Task: estimate the r²SCAN + spin-orbit coupling result for Mn$_6$VGe in P4/mmm.
Answer: μ₀M_spin 0.41 T

Q: What does DFT (r2SCAN) give for TiScLi$_2$S$_4$ in P2/m?
A: The electronic DOS at the Fermi energy is 0.15 per eV per atom.

Task: estimate the DFT (r2SCAN) result for GaCa$_2$Sr in Pnma.
Answer: magnetization M 0.24 Bohr magnetons per atom

Task: estimate the DFT (r2SCAN) result for Ce4Ni6Al23 in C2/m.
Answer: electronic DOS at the Fermi energy 0.43 per eV per atom